Calculated properties

- MnSc6O12 in No. 148: r²SCAN+U me* (DOS) 0.89 m_0, NC (300 K) 2.1e+19 per cm³, ΔE to next CB (same spin) 0.19 eV, separation between Ec↑ and Ec↓ 2.78 eV, mh 4.0 m_0, hole DOS effective mass 6.9 m_0
- NdAgP4O12 in No. 14: r²SCAN minimum phosphorus–oxygen bond distance d_min 1.48 Å, minimum neodymium–oxygen bond distance d_min 2.40 Å, minimum silver–oxygen bond distance d_min 2.47 Å
- Li7Mg in No. 225: r²SCAN plasma frequency 6.22 eV, Fermi-surface rms average of vF 8.01 ×10⁵ m/s, electrical resistivity times electron MFP 11.3 ×10⁻¹⁶ Ω m²
- TiTaAl in P63/mmc: r²SCAN elastic constant C11 295 GPa, elastic constant C12 103 GPa, elastic constant C13 69.8 GPa, elastic constant C33 332 GPa, elastic constant C44 78.3 GPa
- In2Po5 in No. 12: r²SCAN+rVV10 heat of formation -0.21 eV per atom
- TlSnAsTe3 in No. 11: r²SCAN+rVV10 thallium electric field gradient (Vzz) 8.36 ×10²¹ V/m², asymmetry parameter of the electric field gradient at Tl 0.59, tin electric field gradient (Vzz) 0.89 ×10²¹ V/m², asymmetry parameter of the electric field gradient at Sn 0.89, arsenic electric field gradient (Vzz) -14.2 ×10²¹ V/m², asymmetry parameter of the electric field gradient at As 0.28
- Cu2MgSnTe4 in No. 31: HSE06 computed band gap Eg 0.99 eV
- MgMn2Fe2(PO4)4 in No. 1: r²SCAN+U maximum spin moment within an atomic sphere 4.09 μB